First-principles data

NaAgGa$_2$O$_4$ (space group Pc, monoclinic), zinc at the gallium position (ZnGa); the study of a defect (r2SCAN, against HSE06's band edges, with one trapped carrier's self-interaction removed); dopant E$_{form}$ (mid-gap Fermi level) 1.63 eV